Computed values

- C₉H₁₄O₆ in P2₁: r2SCAN+rVV10 electron effective mass m* 33.00 m0
- ordered Mg₀.₂Cd₀.₈O in I4/m: r²SCAN number of 4d electrons per cadmium atom in filled states 9.9, centre of gravity of the occupied Cd 4d states with respect to the top of the valence band -6.91 eV, number of 2p electrons per oxygen atom in filled states 5.3, centre of gravity of the occupied O 2p states with respect to the top of the valence band -2.27 eV
- La₃Ag₄Si₄ in Immm: r²SCAN unscreened Drude ħω_p 2.64 eV, lowest unscreened intraband plasma energy over electric-field directions 1.94 eV, energy of the lowest-lying plasmon 13.41 eV, solar-weighted absorptance of an optically thick sample 51 %, fraction of daylight transmitted by a 10-nm-thick film 23 %, width of the hyperbolic region 0.00 eV
- MgCd₂MnTe₄ in Pmm2: r2SCAN+rVV10 EFG tensor eigenvalue Vzz for Mg 0.135 ×10²¹ V/m², η of the EFG at Mg 0.35, Mg NQCC (absolute value) 0.649 MHz, Mg NQR frequency ν_NQR (highest line) 0.190 MHz, EFG tensor eigenvalue Vzz for Cd -0.70 ×10²¹ V/m², η of the EFG at Cd 0.09